I1 K1 O3 (space group R3c)
functional: DFT-r2SCAN
largest coupling of a longitudinal thickness vibration: 46.7 %
largest longitudinal piezoelectric strain coefficient: 72.9 pC/N
largest longitudinal piezoelectric stress coefficient: 1.35 C/m²
largest transverse coefficient e31,f of a clamped film: 0.58 C/m²
largest longitudinal piezoelectric voltage coefficient: 434.1 mV m/N
largest harvesting figure e31,f²/ε: 2.2 GPa

Ba9La2Ti12O36 (space group Cm)
functional: DFT-r2SCAN
largest coupling of a longitudinal thickness vibration: 50.1 %
largest longitudinal piezoelectric stress coefficient: 9.75 C/m²
largest transverse coefficient e31,f of a clamped film: 21.64 C/m²
largest longitudinal piezoelectric voltage coefficient: 106.9 mV m/N
largest harvesting figure e31,f²/ε: 130.7 GPa
hydrostatic piezoelectric coefficient: 41.6 pC/N

Mg3CdTe4 (space group P-4m2)
functional: r2SCAN+rVV10
largest coupling of a longitudinal thickness vibration: 0.5 %
largest longitudinal piezoelectric strain coefficient: 4.2 pC/N
largest longitudinal piezoelectric stress coefficient: 0.16 C/m²
largest transverse coefficient e31,f of a clamped film: 0.15 C/m²
largest longitudinal piezoelectric voltage coefficient: 58.9 mV m/N
largest harvesting figure e31,f²/ε: 0.3 GPa

rhombohedral BiFeO₃
functional: PBEsol+U
largest coupling of a longitudinal thickness vibration: 22.3 %
largest longitudinal piezoelectric strain coefficient: 48.0 pC/N
largest longitudinal piezoelectric stress coefficient: 4.01 C/m²
largest transverse coefficient e31,f of a clamped film: 3.61 C/m²
largest longitudinal piezoelectric voltage coefficient: 82.3 mV m/N
largest harvesting figure e31,f²/ε: 20.9 GPa

Ac1 Al1 N2 (space group P2₁2₁2₁)
functional: DFT-r2SCAN
largest coupling of a longitudinal thickness vibration: 0.2 %
largest longitudinal piezoelectric strain coefficient: 1.9 pC/N
largest longitudinal piezoelectric stress coefficient: 0.25 C/m²
largest transverse coefficient e31,f of a clamped film: 0.52 C/m²
largest longitudinal piezoelectric voltage coefficient: 10.8 mV m/N
largest harvesting figure e31,f²/ε: 1.2 GPa

Al4 Hf1 Mg1 N6 (space group Cm)
functional: DFT-r2SCAN
largest coupling of a longitudinal thickness vibration: 16.3 %
largest longitudinal piezoelectric strain coefficient: 13.1 pC/N
largest longitudinal piezoelectric stress coefficient: 2.20 C/m²
largest transverse coefficient e31,f of a clamped film: 1.72 C/m²
largest longitudinal piezoelectric voltage coefficient: 98.2 mV m/N
largest harvesting figure e31,f²/ε: 25.2 GPa

O3 Si1 Zn1 (space group P2₁)
functional: DFT-r2SCAN
largest coupling of a longitudinal thickness vibration: 6.3 %
largest longitudinal piezoelectric strain coefficient: 8.0 pC/N
largest longitudinal piezoelectric stress coefficient: 0.61 C/m²
largest transverse coefficient e31,f of a clamped film: 0.53 C/m²
largest longitudinal piezoelectric voltage coefficient: 143.7 mV m/N
largest harvesting figure e31,f²/ε: 5.3 GPa

κ-Ga2O3 (space group Pna21)
functional: DFT-r2SCAN
largest coupling of a longitudinal thickness vibration: 2.0 %
largest longitudinal piezoelectric strain coefficient: 7.1 pC/N
largest longitudinal piezoelectric stress coefficient: 0.95 C/m²
largest transverse coefficient e31,f of a clamped film: 0.85 C/m²
largest longitudinal piezoelectric voltage coefficient: 42.5 mV m/N
largest harvesting figure e31,f²/ε: 4.5 GPa

CaMg5Ta2O2N6 (space group Pm)
functional: DFT-r2SCAN
largest coupling of a longitudinal thickness vibration: 31.3 %
largest longitudinal piezoelectric strain coefficient: 56.5 pC/N
largest longitudinal piezoelectric stress coefficient: 6.08 C/m²
largest transverse coefficient e31,f of a clamped film: 6.32 C/m²
largest longitudinal piezoelectric voltage coefficient: 120.2 mV m/N
largest harvesting figure e31,f²/ε: 85.7 GPa

SrZnO2 (space group Cmcm)
functional: a symmetry test for piezoelectricity
largest coupling of a longitudinal thickness vibration: 0.0 %
largest longitudinal piezoelectric strain coefficient: 0.0 pC/N
size of the longitudinal piezoelectric coefficient d along c: 0.0 pC/N
largest longitudinal piezoelectric stress coefficient: 0.00 C/m²
largest transverse coefficient e31,f of a clamped film: 0.00 C/m²
largest longitudinal piezoelectric voltage coefficient: 0.0 mV m/N

F9 Ti1 Tl5 (space group Pmc2₁)
functional: DFT-r2SCAN
largest coupling of a longitudinal thickness vibration: 0.6 %
largest longitudinal piezoelectric strain coefficient: 7.0 pC/N
largest longitudinal piezoelectric stress coefficient: 0.23 C/m²
largest transverse coefficient e31,f of a clamped film: 0.39 C/m²
largest longitudinal piezoelectric voltage coefficient: 36.5 mV m/N
largest harvesting figure e31,f²/ε: 0.8 GPa

Ac1 N1 (space group P6₃mc)
functional: DFT-r2SCAN
largest coupling of a longitudinal thickness vibration: 14.7 %
largest longitudinal piezoelectric strain coefficient: 53.3 pC/N
largest longitudinal piezoelectric stress coefficient: 1.39 C/m²
largest transverse coefficient e31,f of a clamped film: 1.44 C/m²
largest longitudinal piezoelectric voltage coefficient: 236.8 mV m/N
largest harvesting figure e31,f²/ε: 12.3 GPa

Cd3SeS2 (space group Fdd2)
functional: r2SCAN+rVV10
largest coupling of a longitudinal thickness vibration: 1.6 %
largest longitudinal piezoelectric strain coefficient: 7.3 pC/N
largest longitudinal piezoelectric stress coefficient: 0.34 C/m²
largest transverse coefficient e31,f of a clamped film: 0.34 C/m²
largest longitudinal piezoelectric voltage coefficient: 85.3 mV m/N
largest harvesting figure e31,f²/ε: 1.4 GPa

Li1 O6 Ta1 W1 (space group R3)
functional: DFT-r2SCAN
largest coupling of a longitudinal thickness vibration: 38.7 %
largest longitudinal piezoelectric strain coefficient: 56.1 pC/N
largest longitudinal piezoelectric stress coefficient: 6.50 C/m²
largest transverse coefficient e31,f of a clamped film: 6.38 C/m²
largest longitudinal piezoelectric voltage coefficient: 67.5 mV m/N
largest harvesting figure e31,f²/ε: 69.5 GPa

Mg1 N2 Si1 (space group Pna2₁)
functional: DFT-r2SCAN
largest coupling of a longitudinal thickness vibration: 0.0 %
largest longitudinal piezoelectric strain coefficient: 0.3 pC/N
largest longitudinal piezoelectric stress coefficient: 0.07 C/m²
largest transverse coefficient e31,f of a clamped film: 0.10 C/m²
largest longitudinal piezoelectric voltage coefficient: 3.0 mV m/N
largest harvesting figure e31,f²/ε: 0.1 GPa

LiMgScWN4 (space group Pc)
functional: DFT-r2SCAN
largest coupling of a longitudinal thickness vibration: 27.1 %
largest longitudinal piezoelectric strain coefficient: 29.8 pC/N
largest longitudinal piezoelectric stress coefficient: 2.72 C/m²
largest transverse coefficient e31,f of a clamped film: 1.69 C/m²
largest longitudinal piezoelectric voltage coefficient: 131.8 mV m/N
largest harvesting figure e31,f²/ε: 23.0 GPa

Br1 Mg1 N1 Zn1 (space group Pna2₁)
functional: DFT-r2SCAN
largest coupling of a longitudinal thickness vibration: 8.4 %
largest longitudinal piezoelectric strain coefficient: 9.7 pC/N
largest longitudinal piezoelectric stress coefficient: 0.67 C/m²
largest transverse coefficient e31,f of a clamped film: 0.20 C/m²
largest longitudinal piezoelectric voltage coefficient: 112.3 mV m/N
largest harvesting figure e31,f²/ε: 0.5 GPa

ScAlN2 (space group Pna21)
functional: DFT-r2SCAN
largest coupling of a longitudinal thickness vibration: 28.9 %
largest longitudinal piezoelectric strain coefficient: 46.3 pC/N
largest longitudinal piezoelectric stress coefficient: 3.01 C/m²
largest transverse coefficient e31,f of a clamped film: 3.54 C/m²
largest longitudinal piezoelectric voltage coefficient: 153.1 mV m/N
largest harvesting figure e31,f²/ε: 65.1 GPa

BiGaO3 (space group R3c)
functional: DFT-r2SCAN
largest coupling of a longitudinal thickness vibration: 39.6 %
largest longitudinal piezoelectric strain coefficient: 189.3 pC/N
largest longitudinal piezoelectric stress coefficient: 5.13 C/m²
largest transverse coefficient e31,f of a clamped film: 9.04 C/m²
largest longitudinal piezoelectric voltage coefficient: 150.3 mV m/N
largest harvesting figure e31,f²/ε: 96.0 GPa

Li1 Mg1 N4 W1 Y1 (space group Pc)
functional: DFT-r2SCAN
largest coupling of a longitudinal thickness vibration: 37.8 %
largest longitudinal piezoelectric stress coefficient: 2.26 C/m²
largest transverse coefficient e31,f of a clamped film: 6.36 C/m²
largest longitudinal piezoelectric voltage coefficient: 413.2 mV m/N
largest harvesting figure e31,f²/ε: 90.7 GPa
largest coupling of a shear thickness vibration: 78.1 %

Ge1 Hf3 O8 (space group I4̄2m)
functional: DFT-r2SCAN
largest coupling of a longitudinal thickness vibration: 8.9 %
largest longitudinal piezoelectric strain coefficient: 65.3 pC/N
largest longitudinal piezoelectric stress coefficient: 2.36 C/m²
largest transverse coefficient e31,f of a clamped film: 6.24 C/m²
largest longitudinal piezoelectric voltage coefficient: 149.4 mV m/N
largest harvesting figure e31,f²/ε: 105.5 GPa

C6 Ge1 Hf1 (space group P6₃mc)
functional: DFT-r2SCAN
largest coupling of a longitudinal thickness vibration: 1.7 %
largest longitudinal piezoelectric strain coefficient: 1.2 pC/N
largest longitudinal piezoelectric stress coefficient: 0.48 C/m²
largest transverse coefficient e31,f of a clamped film: 0.38 C/m²
largest longitudinal piezoelectric voltage coefficient: 11.1 mV m/N
largest harvesting figure e31,f²/ε: 1.1 GPa

wurtzite AgBr
functional: DFT-r2SCAN
largest coupling of a longitudinal thickness vibration: 8.8 %
largest longitudinal piezoelectric stress coefficient: 0.43 C/m²
largest transverse coefficient e31,f of a clamped film: 0.58 C/m²
largest longitudinal piezoelectric voltage coefficient: 703.4 mV m/N
largest harvesting figure e31,f²/ε: 5.4 GPa
largest coupling of a shear thickness vibration: 34.4 %

Ba3Zn7O10 (space group Pmmm)
functional: a symmetry test for piezoelectricity
largest coupling of a longitudinal thickness vibration: 0.0 %
largest longitudinal piezoelectric strain coefficient: 0.0 pC/N
size of the longitudinal piezoelectric coefficient d along c: 0.0 pC/N
largest longitudinal piezoelectric stress coefficient: 0.00 C/m²
largest transverse coefficient e31,f of a clamped film: 0.00 C/m²
largest longitudinal piezoelectric voltage coefficient: 0.0 mV m/N

Mg1 Te1 (space group P6₄22)
functional: r2SCAN+rVV10
largest coupling of a longitudinal thickness vibration: 0.0 %
largest longitudinal piezoelectric strain coefficient: 0.0 pC/N
largest longitudinal piezoelectric stress coefficient: 0.00 C/m²
largest transverse coefficient e31,f of a clamped film: 0.55 C/m²
largest longitudinal piezoelectric voltage coefficient: 0.0 mV m/N
hydrostatic piezoelectric coefficient: 0.0 pC/N

Zn(OH)₂·H₂O (space group R3)
functional: DFT-r2SCAN
largest coupling of a longitudinal thickness vibration: 7.9 %
largest longitudinal piezoelectric stress coefficient: 0.38 C/m²
largest transverse coefficient e31,f of a clamped film: 0.43 C/m²
largest longitudinal piezoelectric voltage coefficient: 405.7 mV m/N

Ba1 O4 Zn3 (space group Cmc2₁)
functional: DFT-r2SCAN
largest coupling of a longitudinal thickness vibration: 32.2 %
largest longitudinal piezoelectric strain coefficient: 44.3 pC/N
largest longitudinal piezoelectric stress coefficient: 2.37 C/m²
largest transverse coefficient e31,f of a clamped film: 2.86 C/m²
largest longitudinal piezoelectric voltage coefficient: 193.9 mV m/N
largest harvesting figure e31,f²/ε: 48.2 GPa

Li1 O3 V1 (space group R3c)
functional: DFT-r2SCAN
largest coupling of a longitudinal thickness vibration: 38.9 %
largest longitudinal piezoelectric strain coefficient: 92.2 pC/N
largest longitudinal piezoelectric stress coefficient: 3.74 C/m²
largest transverse coefficient e31,f of a clamped film: 6.16 C/m²
largest longitudinal piezoelectric voltage coefficient: 166.0 mV m/N
largest harvesting figure e31,f²/ε: 77.6 GPa

O2 Si1 (space group Cc)
functional: DFT-r2SCAN
largest coupling of a longitudinal thickness vibration: 0.9 %
largest longitudinal piezoelectric stress coefficient: 0.13 C/m²
largest transverse coefficient e31,f of a clamped film: 0.15 C/m²
largest harvesting figure e31,f²/ε: 0.7 GPa
largest coupling of a shear thickness vibration: 1.6 %

Al2 N3 Sc1 (space group Cmc2₁)
functional: DFT-r2SCAN
largest coupling of a longitudinal thickness vibration: 19.8 %
largest longitudinal piezoelectric strain coefficient: 19.9 pC/N
largest longitudinal piezoelectric stress coefficient: 2.67 C/m²
largest transverse coefficient e31,f of a clamped film: 2.42 C/m²
largest longitudinal piezoelectric voltage coefficient: 103.6 mV m/N
largest harvesting figure e31,f²/ε: 36.9 GPa

Ba2 O5 W1 (space group P4mm)
functional: DFT-r2SCAN
largest coupling of a longitudinal thickness vibration: 35.2 %
largest longitudinal piezoelectric strain coefficient: 26.8 pC/N
largest longitudinal piezoelectric stress coefficient: 4.01 C/m²
largest transverse coefficient e31,f of a clamped film: 0.46 C/m²
largest longitudinal piezoelectric voltage coefficient: 102.7 mV m/N
largest harvesting figure e31,f²/ε: 0.7 GPa

Ca1 Mg1 Mn2 O4 (space group Cmmm)
functional: a symmetry test for piezoelectricity
largest coupling of a longitudinal thickness vibration: 0.0 %
largest longitudinal piezoelectric strain coefficient: 0.0 pC/N
size of the longitudinal piezoelectric coefficient d along c: 0.0 pC/N
largest longitudinal piezoelectric stress coefficient: 0.00 C/m²
largest transverse coefficient e31,f of a clamped film: 0.00 C/m²
largest longitudinal piezoelectric voltage coefficient: 0.0 mV m/N